DFT results

Within GW (G₀W₀@r²SCAN), orthorhombic BaLa₂O₄ (Pnma, orthorhombic) is found to have a calculated smallest direct gap of 5.07 eV, a spectral weight of the quasiparticle peak at the VBM of 0.76, a quasiparticle weight at the conduction band minimum of 0.83, a calculated band gap including spin-orbit coupling of 4.99 eV and a calculated SOC-corrected minimum direct gap of 5.06 eV. Within HSE06 hybrid DFT, orthorhombic Hg₃Te₂S (Cmc2₁, orthorhombic) is found to have a calculated smallest direct gap of 0.13 eV and a calculated band gap including spin-orbit coupling of 0.00 eV. C8H7NO2S (P21/c) was studied in HSE06 hybrid DFT, where its calculated smallest direct gap equals 4.42 eV and its calculated band gap including spin-orbit coupling equals 4.42 eV. Within r²SCAN+rVV10, tetragonal CsRbSrI₄ (I4mm, tetragonal) is found to have a calculated smallest direct gap of 4.26 eV and a calculated band gap including spin-orbit coupling of 3.97 eV. triclinic CuCoBrCl₃ (P1, triclinic) was studied in HSE06 hybrid DFT, where its calculated smallest direct gap equals 2.22 eV. orthorhombic BiIn₂Se₄I (Pnma, orthorhombic) was studied in HSE06 hybrid DFT, where its calculated smallest direct gap equals 2.19 eV, its calculated band gap including spin-orbit coupling equals 1.75 eV and its calculated SOC-corrected minimum direct gap equals 1.78 eV. trigonal YFeTeO₆ (P3̄1c, trigonal) was studied in HSE06 hybrid DFT, where its calculated smallest direct gap equals 3.92 eV and its calculated band gap including spin-orbit coupling equals 3.87 eV. Within HSE06 hybrid DFT, C7H12N12O4S (P-1) is found to have a calculated smallest direct gap of 3.62 eV and a calculated band gap including spin-orbit coupling of 3.55 eV.